DFT results

thin melt-quenched SiO2 liner on bcc Mo(100), surface cell of 159 Å², layer of 40 atoms/nm², ensemble average over 2 samples by r2SCAN meta-GGA (remark: not checked against measurements; a learned potential made the layer; the bare face reconstructs in this cell) → fraction of reflected electrons with conserved in-plane wavevector 0.47, interband reflection probability of electrons 0.43
reaction star-C4* → CCC* + C* on Al/Co-terminated CoAl(110), star-C4: three bare carbon atoms around a fourth by harmonic transition-state theory on rev-vdW-DF2 (remark: this method missed its lab check on barriers; the program warned about an electronic state) → log10 of the forward rate constant in s⁻¹ at 200 °C 7.2, log10 of the forward rate constant in s⁻¹ at 300 °C 8.2, log10 of the forward rate constant in s⁻¹ at 400 °C 9.0, log10 of the site-normalized backward rate constant in s⁻¹ at unit coverages, 300 °C -2.8
GaMe adsorbed on bare Cu(111), adsorbed as the whole molecule, 1.14 per square nanometre by RPBE (remark: the same calculation in r2SCAN+rVV10 missed its lab check) → E_ads (negative for stable adsorption) -1.81 eV
Ti(cyclo[CCHCHCHCH])Cp adsorbed on Si-terminated C49-TiSi2(021) (axes a < c < b) by r2SCAN+rVV10//rev-vdW-DF2 (remark: the same calculation in rev-vdW-DF2 missed its lab check) → formation energy relative to Ti(s), CH4(g) and H2(g) 9.27 eV
180° DW on (11-20) in wurtzite-type AlP, armchair IDB by r2SCAN+rVV10 → average aluminum bond length within a domain 2.368 Å, mean bond length dav of Al in the domain-wall layer 2.362 Å, ⟨d(Al)⟩, saddle point of wall motion 2.354 Å
Mg+Nb co-substituted GaN in the zinc blende structure (cation site fractions: Mg 16.7%, Nb 8.33%), 0 GPa, Ga36Mg8Nb4N48 quasirandom supercell, single configuration by DFT (PBEsol) (remark: not checked against measurements) → lattice parameter a 4.563 Å
5-atom Mo nanocluster on a single-layer 1T-PtSe2 nanosheet, unreacted on the surface by r2SCAN+rVV10 (remark: this method missed its lab check; rests on an intact structure that is metastable against reacting with the surface; the flat form isn't level) → energy of the heaped or upright form less the flat-lying form -1.11 eV
amorphous Ta2O5 with 4.7 OH per nm², reaction Hf(NEtMe)4 → Hf(NEtMe)3* + NEtMe* (Hf(NEtMe)4 = tetrakis(ethylmethylamido)hafnium), 1.27 nm² cell by r2SCAN+rVV10 (remark: not checked against measurements; one patch of a glass that a learned potential made; other bonds change too; the slab has a lower form) → reaction energy with the products still adsorbed and the surface annealed, referenced to the separated reactants -1.82 eV
ZrRu2 (P63/mmc), r2SCAN structure by PBEsol + Boltzmann transport with a constant relaxation time (remark: the same calculation in r2SCAN missed its lab check on Hall coefficients for a constant mean free path; the mean Hall coefficient's sign depends on the scattering that is assumed) → ordinary RH at 295 K (H ∥ a, low-field limit, negative if electron-like) 0.504 ×10⁻¹⁰ m³/C, weak-field ordinary Hall constant at 295 K for a c-axis field (positive if hole-like) -2.02 ×10⁻¹⁰ m³/C, ordinary RH at 295 K (low-field limit, directional average, negative if electron-like) -0.336 ×10⁻¹⁰ m³/C
gas-phase reaction Al(CH3CH(CH2)CH3)2(dmap) → Al(CH3NCH2CH(CH3)O)(CH3CH(CH2)CH3)2 + CH3, dmap: 1-dimethylamino-2-propoxide by r2SCAN-D4//PBE0-D3(BJ) (remark: not checked against measurements) → reaction enthalpy at 298 K 273.1 kJ mol⁻¹
aqueous oxidation of the Si-C bond of Si(OH)3-CH3 (a cluster model of a low-k organosilicate) by HO2⁻, 3 extra explicit H2O, [etchant] = 1 M, multistep oxidation pathway by PBE0-D3(BJ)/SMD//B3LYP-D4 (remark: this method missed its lab check) → ΔG‡ at 25 °C (maximum rise in G from the reactants or any prior minimum) 114.3 kJ mol⁻¹, lg(k/s⁻¹) per bond from Eyring theory at 25 °C and c(etchant) = 1 mol/L -7.2
electron-impact cracking of In(SiH3)3 gas to In(SiH3)2⁺ + SiH3 + 2e⁻ by ωB97M-V//ωB97X-D3(BJ) (remark: not checked against measurements) → 0 K thermochemical threshold energy 8.65 eV
Si(001)-(2×1)-H surface, neutral Ge atom on Si's site, in-plane supercell area 2.36 nm² by rev-vdW-DF2//r2SCAN+rVV10 (remark: r2SCAN+rVV10 missed its lab check) → segregation energy from the ninth to the sixth atomic layer, negative if favourable 0.00 eV
interstitial Cl in amorphous InGaZnO4 (cooled at 3 K/ps), at a site where it rests at charge -1 as a chloride ion, with Cl bonded to Zn at 2.41 Å, In at 2.58 Å, Fermi level at the conduction band minimum, against ½Cl2 by HSE06 (relaxed in HSE06) (remark: a learned potential made the glass; not checked against measurements; one site in one model) → formation energy of the defect in the -1 charge state 0.01 eV
amorphous InGaZnO_x (In/Ga/Zn molar ratio 4/1/1), O atom (bonded to 1 In, 1 Ga and 2 Zn; 3.67 Å from the defect) at interstitial H (charge -1; as a hydroxyl; nearest metals In at 2.6 Å, In at 2.6 Å, Zn at 2.7 Å, In at 2.8 Å and In at 2.8 Å) by r2SCAN meta-GGA (remark: not checked against measurements; a learned potential made the glass; metals trap two of the electrons, and in HSE06 such forms are almost never as stable as charge +1; without the cell's charged background, about 0.2 eV higher per unit of positive charge; with the core hole its sign may differ) → initial-state O 1s core-level shift (CLS) from the mean O binding energy in the defect-free film -0.12 eV, O 1s binding energy shift in the initial-state approximation, relative to the same atom without the defect -0.07 eV
Zn+Si co-substituted GaN in the zinc blende structure (cation site fractions: Zn 16.7%, Si 16.7%), 0 GPa, Ga32Zn8Si8N48 quasirandom supercell, single configuration by DFT (PBEsol) (remark: not checked against measurements) → lattice parameter a 4.452 Å
gaseous ZnMe2(thf), name: dimethyl(tetrahydrofuran)zinc by ωB97X-D3(BJ) → Hirshfeld charge on Zn 0.43 e, Hirshfeld group charge of each methyl ligand -0.28 e, Hirshfeld charge on the tetrahydrofuran ligand 0.12 e
8-cation-layer unsupported (100) slab of anatase TiO2 (space group I41/amd), 2×1 supercell, 7 HF adsorbed on each surface per 72 Å² cell by one-shot HSE06 on r2SCAN+rVV10 orbitals and geometries (remark: not checked against measurements; these methods wrongly put other TiO2 phases below rutile) → energy above the bulk rutile polymorph (P42/mnm) plus free HF at 0 K -336.3 meV per cation, energy of the parent bulk crystal relative to bulk rutile (P42/mnm) -90.5 meV per cation
amorphous SiO2 between TiN(001) electrodes with 1.7 more O per nm², Si atom (bonded to 2 O at 1.63 to 1.73 Å, 1 C at 1.74 Å and 1 N at 1.83 Å; bonded to the added C; 1.9 Å into the amorphous SiO2 from the electrode's outer plane) at C on O's site (2.7 Å into the amorphous SiO2 from the electrode's outer plane) in a stack by LAK ΔSCF on r2SCAN geometries (remark: atoms' shifts narrowly missed their lab check; one small model of the interface; atoms move off their sites; the oxide's binding energies are probably too high) → Si 2p core-electron binding energy (CEBE) from the Fermi level, with one-line calibration to experiment 101.94 eV
boron nitride (BN) (F-43m, no. 216), nearest-neighbor H_i–C_N pair, most stable configuration of each charge state by HSE06 hybrid DFT (remark: the pair may not be bound; not checked against measurements) → (0/2-) transition level above the valence band 5.45 eV, rate of change with pressure of ET − EV for the (0/-2) level 11 meV/GPa, shift per unit pressure of the (0/-2) trap depth measured from the conduction band edge, EC − ET -7 meV/GPa
4H-silicon carbide, nearest-neighbor V_C–Mg_Si pair, Si_h–C_k site pair, total magnetization 1 μ_B (q = +1) and 0 μ_B (q = 0) by r2SCAN meta-GGA (remark: such values missed their lab check) → emission FWHM at 0 K for electron capture in charge state +1 0.38 eV
gaseous ReI, name: rhenium monoiodide by binary-encounter-Bethe (BEB) theory on Hartree-Fock orbitals with an ωB97M-V threshold (remark: not checked against measurements; Hartree-Fock's electronic state may differ from DFT's; a ground state's spin is unsure) → electron-impact total ionization cross section (TICS) at 50 eV 11.0 Å², electron-impact total ionization cross section (TICS) at 70 eV 10.8 Å², electron-impact total ionization cross section (TICS) at 100 eV 9.97 Å², electron-impact total ionization cross section (TICS) at 200 eV 7.43 Å², electron-impact total ionization cross section (TICS) at 500 eV 4.18 Å², electron-impact total ionization cross section (TICS) at 1000 eV 2.50 Å²
V_O in amorphous In-Ga-Zn-O (In:Ga:Zn = 5:1:6 at. ratio) by r2SCAN + transition-state theory (remark: a learned potential made the glass; not checked against measurements) → standard deviation among samples of the activation energy of the defect diffusivity D, charge +2, 100 to 400 °C 0.24 eV
gas-phase ion-pair formation e⁻ + GeMe3(CF3) → GeMe3⁺ + CF3⁻ + e⁻ by r2SCAN-D4//ωB97X-D3(BJ) (remark: not checked against measurements) → 0 K thermochemical threshold energy 8.15 eV